[r²SCAN+rVV10] Sc-doped wurtzite GaN with Sc on 8.33% of cation sites, (0001) layer, -1% biaxial strain, one quasi-random Ga44Sc4N48 structure, lowest polarization-inversion path found with no constraint on the path, 48 formula units (remark: not checked against measurements): ΔE_sw (switching barrier) = 114.5 meV per formula unit
[HSE06+D3(BJ)//r²SCAN+rVV10] isolated Al adatom on H-passivated Si(111) with one H per top-layer Si atom, unreacted with the surface (remark: the same calculation in r2SCAN+rVV10 missed its lab check; the program warned about an electronic state): adsorption energy relative to the isolated gas-phase atom (positive = exothermic) = 1.05 eV
[rev-vdW-DF2] clean Mo(110), ordered monolayer of the phosphonic acid C10H6F17O3P (R-PO(OH)2 → RPO3* + H2, R = 1H,1H,2H,2H-perfluorodecyl), 2.38 × 10¹⁴ molecules/cm², 1 per cell (remark: not checked against measurements): SAM formation energy per molecule vs the unfunctionalized surface and gas-phase precursor (negative if exothermic) = -3.85 eV, reaction energy per unit area relative to the uncoated surface and gas-phase molecules (negative = favorable) = -9.2 eV/nm², work function of the bare surface = 4.84 eV
[ωB97M-V//ωB97X-D3(BJ)] reaction C3F6(g) → CF2CFCF2(g) + F(g), parent molecule: hexafluoropropene (remark: not checked against measurements): bond dissociation energy (BDE) at 0 K = 5.04 eV
[CCSD(T)//ωB97X-D3(BJ)] gas-phase dissociative electron attachment e⁻ + ZrCpH → ZrCp⁻ + H (remark: not checked against measurements): thermochemical onset at 0 K = 2.39 eV
[ωB97M-V//ωB97X-D3(BJ)] reaction WF(OH)(g) → W(OH)(g) + F(g) (remark: not checked against measurements; a ground state's spin is unsure): bond dissociation energy (BDE) at 0 K = 6.40 eV
[DFT-r2SCAN] a Si vacancy near the interface of SiO2 on the polar faces of 4H-SiC, 3.8 Å into the 4H-SiC from interface 2, the C face, (000-1), of 4H-SiC against SiO2, at a site bonded to 4 C, Fermi level at the VBM of 4H-SiC, against Si (remark: one site in one model; the defect moves or rebonds away from this site; not checked against measurements): formation energy of the +2 charge state = 4.78 eV, formation energy of the +1 charge state = 5.63 eV, formation energy of the 0 charge state = 7.21 eV
[ωB97M-V/SMD//B3LYP-D4] second intermediate that forms as HF cleaves the Si–N bond of an aqueous Si(NH2)2F-NHSiH3 cluster representing silicon nitride, 6 further explicit waters, etchant at 1 mol/L, associative path; at this point: adduct: Wiberg index of the scissile Si–N bond to the leaving group = 0.65, central Si atomic charge (IAO) = 1.82 e, IAO atomic charge on the departing N atom = -1.20 e, WBI(Si–O, new bond) = 0.39
[harmonic transition-state theory on rev-vdW-DF2] hfac* + NH3* → Hhfac* + NH2* on Rh(111), Hhfac: hexafluoroacetylacetone (enol), hfac: hexafluoroacetylacetonate (remark: this method missed its lab check on barriers; a lower minimum lies just before the saddle): log10(k_f/s⁻¹) at 200 °C, per site at unit coverages = 4.0, log10(k_f/s⁻¹) at 300 °C, per site at unit coverages = 5.5, log10(k_f/s⁻¹) at 400 °C, per site at unit coverages = 6.5
[transition-state theory on RPBE//r²SCAN+rVV10] β-Si3N4(0001) with 6.0 NH2 and 6.0 NH per nm², reaction N-HfCl3* + NH3 → N-HfCl2(NH2)* + HCl (co-reactant's ligand exchange; following N-H* + HfCl4 → N-HfCl3* + HCl; the grafted Hf is bonded to one N and three NH2 of the surface), 1.50 nm² cell (remark: r2SCAN+rVV10 missed its lab check on barriers; the products lie above the transition state): log10 of the gas-surface reaction rate in s⁻¹ per free site at a reactant gas pressure of 1 Torr and 100 °C = -16.6, log10 of the gas-surface reaction rate in s⁻¹ per free site at a reactant gas pressure of 1 Torr and 200 °C = -12.6, log10 of the gas-surface reaction rate in s⁻¹ per free site at a reactant gas pressure of 1 Torr and 300 °C = -10.1, log10 of the gas-surface reaction rate in s⁻¹ per free site at a reactant gas pressure of 1 Torr and 400 °C = -8.2, log10 of the surface reaction rate constant in s⁻¹, starting from the adsorbed state, at 100 °C = -8.8, log10 of the surface reaction rate constant in s⁻¹, starting from the adsorbed state, at 200 °C = -4.5
[B2GP-PLYP-D3(BJ)//ωB97X-D3(BJ)] gaseous GeBr3, name: tribromogermyl radical (remark: not checked against measurements): first vertical ionization energy = 9.00 eV, ionization energy (adiabatic) = 8.06 eV, vertical EA = 2.95 eV, adiabatic electron affinity EA_ad = 3.79 eV, vertical detachment energy (VDE) of the anion = 4.31 eV
[HSE06 ΔSCF on r²SCAN+rVV10 geometries] α-cristobalite SiO2(101) with 4.9 single silanols per nm², Mo atom (in C8H19MoN2; bonded to H and 2 N, and to O of the surface) of the adsorbed product of the step O-Mo(NtBu)2(NMe2)* → O-MoH(NtBu)2* + MeN=CH2 (earlier: Mo(NtBu)2(NMe2)2 binds at O-H and loses NMe2 as HNMe2), coverage 0.61 per nm² (remark: not checked against measurements; the product may have lower forms; less sure for a transition metal in a compound): core-level Mo 3d5/2 binding-energy shift (relative to Mo bonded to 4 N in gaseous Mo(NtBu)2(NMe2)2) = 0.71 eV
[optB88-vdW//rev-vdW-DF2] the reaction SiH2OC(CH3)(CHC(CH3)(O))* → acac* + SiH2* on Ru(10-15), acac: acetylacetonate (remark: not checked against measurements): reaction energy with each species adsorbed separately = -0.10 eV
[LAK on r²SCAN geometries] amorphous In-Ga-Zn-O (In:Ga:Zn = 1:3:2), O atom (of a hydroxyl; neighbours Ga at 1.95 Å (which has 3 O), In at 2.15 Å (6 O); H at 0.988 Å; 0.99 Å from the defect) at interstitial H (charge -1; as a hydroxyl; nearest metals Ga at 2.4 Å, In at 2.7 Å, In at 2.8 Å, Ga at 3.1 Å and Zn at 3.4 Å) (remark: such values missed their lab check; a learned potential made the glass; metals trap two of the electrons, and in HSE06 such forms are almost never as stable as charge +1): ¹⁷O quadrupolar coupling constant C_Q = 5.67 MHz, η_Q = 0.88
[B2GP-PLYP-D3(BJ)//ωB97X-D3(BJ)] gas-phase dissociative electron attachment e⁻ + isoprene → CH3CCH2⁻ + C2H3, parent molecule: 2-methyl-1,3-butadiene (remark: not checked against measurements): thermochemical onset at 0 K = 4.21 eV
[HSE06 on r²SCAN geometries] a-InGaO (In:Ga = 3:1), Ga atom (bonded to 5 O; 3.83 Å from the defect) at an O vacancy (charge 0; the missing O was bonded to 3 In and 1 Ga; nearest metals Ga at 1.6 Å, In at 1.9 Å, In at 2.4 Å, In at 2.5 Å and In at 3.7 Å) (remark: such values missed their lab check; a learned potential made the glass): ⁷¹Ga quadrupolar coupling constant C_Q = 13.9 MHz
[rev-vdW-DF2] adlayer of Cp on Si-terminated hexagonal MoSi2(10-11), 1.07 nm² of surface per periodic cell (remark: not checked against measurements; the surface itself rearranges): adlayer formation energy per adsorbate at 4.7/nm², with gaseous CH4 and H2 as reference states = 5.88 eV
[rev-vdW-DF2 on r²SCAN+rVV10 geometries] Si2N2O (amorphous), reaction Si-O + HCl → Si-Cl + H-O of one molecule with one Si-O bond, scission of a representative 1.64 Å bond, with 1 O and 3 N around the attacked silicon and 2 Si subtending 126° at the leaving oxygen (remark: the same calculation in r2SCAN+rVV10 missed its lab check on reaction energies; a learned potential made the glass; other bonds change too): net reaction energy E_rxn (reference: molecule in vacuum and empty glass matrix, negative values favorable) = 1.07 eV
[one-shot HSE06 on r²SCAN+rVV10 orbitals and geometries] freestanding ZrO2 membrane with (-101) faces and 8 cation layers, derived from the monoclinic P21/c polymorph, double-sided HF adsorption, 1 per side per 35 Å² cell (remark: not checked against measurements; sensitive to the arrangement of H; the k-mesh can miss a band edge): electron affinity E_vac − E_C (bulk E_C, avg. of both faces) = 3.04 eV
[ωB97X-D3(BJ)] gaseous Zn(SiH3)2⁻, doublet, anion of: bis(silyl)zinc: Hirshfeld charge on Zn = -0.07 e, Hirshfeld charge on each silyl ligand = -0.46 e, integrated spin density on the Zn atom (Hirshfeld partitioning) = 0.63, Hirshfeld spin population on each silyl ligand = 0.18
[rev-vdW-DF2//r²SCAN+rVV10] Si0.5Ge0.5(100)-(2×1), with one Cl on each dimer atom, etch step (*Ge)(*Si)(*SiCl)GeCl + Cl2(g) → (*Si)(*SiCl)GeCl2 + *GeCl (Cl2 breaking the Ge-Ge back bond), at the Ge that starts bonded to Cl at 2.16, Si at 2.40, Si at 2.47 and Ge at 2.44 Å, whose 2.44 Å bond breaks, 1.22 nm² cell (remark: r2SCAN+rVV10 missed its lab check on barriers; a lower path may exist; one random arrangement of the alloy): barrier height ΔE‡ above the adsorbed pre-reaction complex = 0.85 eV, transition-state energy relative to the separated reactants = 0.65 eV, reverse activation energy = 2.00 eV, overall energy barrier (largest rise from any state to a later one) = 0.85 eV
[r²SCAN-D4//ωB97X-D3(BJ)] gas-phase reaction e + MnOCl2 → MnOCl + Cl⁺ + 2e (remark: not checked against measurements): thermochemical onset at 0 K = 16.57 eV
[transition-state theory on optB88-vdW//r²SCAN+rVV10] GaN(0001) with θ(OH) = 0.75 and θ(H2O) = 0.25 per top-layer Ga atom, reaction OH* + BuSH → SBu* + H2O (BuSH = butanethiol), surface cell area 1.05 nm², p = 10 Pa (remark: not checked against measurements; other bonds change too; the polar slab has an unscreened field; the slab has a lower form): −k_B d ln k_des/d(1/T) of the gaseous product at 250 °C = 0.46 eV, log10 k_des (k_des in s⁻¹) for the gaseous product at 250 °C = 12.1
[RPBE-D3//r²SCAN+rVV10] F2 adsorbate on a fluorinated m-HfO2(-111) slab, 18.3 F atoms/nm², coverage 0.76 per nm², reacted: split into 2 × F (on Hf), 1 F-F bond opened (remark: not checked against measurements; the surface is metastable, as it has a lower form; other products may be lower): E_ads for reactive adsorption from the gas phase (negative if exothermic) = -3.64 eV